First-principles data

| formula | space group | case | functional | remark | result |
|---|---|---|---|---|---|
| zinc-blende indium monophosphide | #216 | Cl incorporated on the P sublattice (ClP), charge state +2 | r2SCAN | - | mean Bader charge on 4 In atoms at 2.9 Å from the defect centre 0.86 e; mean Bader charge on 11 P atoms at 4.2 Å from the defect centre -0.81 e |
| Al_4 cluster on the clean TiN(100) surface | - | energetically best arrangement flat on the substrate | r2SCAN+rVV10 | - | minimum Al-Al interatomic distance in the cluster 2.85 angstrom; shortest adsorbate–N(surface) distance 1.96 angstrom; Σq_Bader over the cluster atoms 1.42 e; net Hirshfeld spin moment of the cluster 0.0 Bohr magnetons; cluster adhesion energy referenced to the unrelaxed gas-phase cluster in its supported shape (positive means bound) 7.78 eV |
| Ti(0001) with 5.1×10¹⁴ cm⁻² Cl adsorbed on the terrace | - | etch step *TiCl + *Cl → TiCl2(g) (the Ti is an adatom, and takes Cl from the terrace), 1.19 nm² supercell | rev-vdW-DF2//r2SCAN+rVV10 | not checked against measurements; its electronic state is in doubt; r2SCAN+rVV10's magnetism here may be an artefact | reaction energy to the adsorbed products, before desorption -0.13 eV; reaction energy to the adsorbed product in its lowest form found -0.16 eV |
| a-InGaZnO₄ (cooling rate 270 K/ps) | - | O atom (of a hydroxyl; neighbours In at 2.18 Å (which has 6 O), In at 2.23 Å (6 O); H at 0.992 Å; 0.99 Å from the defect) at interstitial H (charge -1; as a hydroxyl; nearest metals Zn at 2.6 Å, In at 2.6 Å, In at 2.7 Å, Ga at 3.0 Å and In at 3.4 Å) | r2SCAN | not checked against measurements; a learned potential made the glass; metals trap two of the electrons, and in HSE06 such forms are almost never as stable as charge +1; without the cell's charged background, about 0.2 eV higher per unit of positive charge; with the core hole its sign may differ | initial-state O 1s binding energy relative to the average for oxygen in the defect-free film -0.18 eV; O 1s BE shift (initial state only, same atom, defective minus pristine) 0.10 eV |
| the gas-phase dissociation Rh(OH)⁺ → Rh⁺ + OH | - | - | ωB97M-V//ωB97X-D3(BJ) | not checked against measurements; a ground state's spin is unsure; an atom's spin-orbit lowering may be too small | dissociation energy D_0 1.90 eV |
| WS₂/MoS₂/WS₂ trilayer with AbA CaC AbA stacking | - | sites labeled bottom to top, uppercase for anions and lowercase for cations, strained to the same lattice parameter | LDA | not checked against measurements; the LDA lacks long-range dispersion | binding energy per pair of adjacent layers 12.36 meV Å⁻² |
| polar orthorhombic (Pca21) HfO2 with Ce on 12.5% of the cation sites | - | (001) film at 0% biaxial strain, one quasi-random Hf28Ce4O64 cell | r2SCAN | not checked against measurements | a-axis length 5.289 angstrom; cell length b 5.085 angstrom; cell parameter c 5.121 angstrom |
| Mo(110) (clean surface) | - | Cl atom (in Cl3MoO; bonded to Mo, and to 3 Mo of the surface) of the adsorbed product of the step MoOCl4 → MoOCl3* + Cl*, surface coverage 0.89 nm⁻² | r2SCAN ΔSCF on r2SCAN+rVV10 geometries | not checked against measurements; the product may have lower forms | Cl 2p3/2 core-electron binding energy shift (ΔCEBE) relative to Cl bound to Mo in an isolated MoOCl₄ molecule once the adsorbate-free substrate's work function is added -1.60 eV; Cl 2p3/2 initial-state shift vs. Mo-bound Cl in MoOCl₄(g), adsorbate-free surface work function added 0.78 eV; electronic relaxation part of the work-function-corrected chlorine 2p3/2 XPS shift vs. Cl attached to Mo in MoOCl₄ vapour (Φ of the adsorbate-free surface added) -2.38 eV |
| Si₄₂C₁₀O₆₄ model of amorphous silicon oxycarbide containing 9 at.% carbon and no hydrogen | - | one HCl molecule, bottleneck geometry for a single cell: centre to nearest atom of the empty glass 1.79 Å, ring composition 8 Si, 2 C and 6 O, shortest guest–glass separation H···O 1.58 Å | r2SCAN+rVV10 | the glass is a bond-switching model; for the intact gas, which may also react with the glass | hop length 8.5 angstrom; maximum displacement of any glass atom between the initial and final states of the hop 0.3 angstrom; single-jump Ea from the less stable side (coarser settings) 3.16 eV; ETS − E(deeper site) for that single hop at coarser settings 4.50 eV |
| the gas-phase dissociation HfCp(NMe2)2 → HfCp(NMe2) + NMe2 | - | - | ωB97M-V//ωB97X-D3(BJ) | not checked against measurements; spin-contaminated | BDE at 0 K 3.87 eV |
| centrosymmetric orthorhombic (Pbcn) HfO₂ with Co dopants on 3.12% of the metal sites and dopant-compensating vacancies on 1.56% of the O sites | - | cell and ions relaxed to zero stress, single Hf₃₁CoO₆₃ SQS cell | HSE06 on r2SCAN+rVV10 geometries | not checked against measurements | calculated band-gap energy (counting any defect levels) 4.07 eV |
| HfCp(NMe2)3 adsorbed on β-Si3N4(0001) with 6.0 F and 6.0 NH per nm² | - | coverage 0.67 per nm², intact | r2SCAN+rVV10 | - | deformation energy of the substrate 0.01 eV; deformation energy of the adsorbate 0.02 eV; interaction term of the adsorption energy, with adsorbate and surface in their deformed geometries -0.73 eV; adsorption energy contribution from nonlocal vdW correlation -0.58 eV |